Computed values

r2SCAN run on BeCdP4Si2 (I-4), (110) facet, top layer CdSiP2, then P, from the bulk band edges finished: ionization potential = 5.5 eV
HSE06 run on alpha-Al2O3, vacancy–Si defect pair (VAl–SiAl) (remark: Si_Al–v_Al(-4) may not be converged; Si_Al–v_Al can rearrange into a lower defect) finished: (2−/4−) thermodynamic transition level above the valence band edge = 8.04 eV, (2−/4−) thermodynamic transition level below the conduction band edge = 0.07 eV